Calculated properties

| formula | case | functional | remark | net s spin on the atom (in its PAW sphere) [electrons] | net p spin on the atom (in its PAW sphere) [electrons] |
|---|---|---|---|---|---|
| amorphous InGaZnO4 of low density (5.24 g/cm³) | O atom (neighbours Ga at 1.87 Å (which has 3 O), Ga at 2.01 Å (5 O), In at 2.02 Å (4 O); 3.29 Å from the defect) at an O vacancy (charge +1; the missing O was bonded to 1 Ga and 3 Zn; nearest metals Ga at 1.8 Å, Zn at 2.5 Å, Zn at 2.5 Å, Zn at 2.7 Å and Zn at 3.7 Å) | DFT (r2SCAN) | a learned potential made the glass; this form is never the stable one in HSE06 | 0.006 | 0.044 |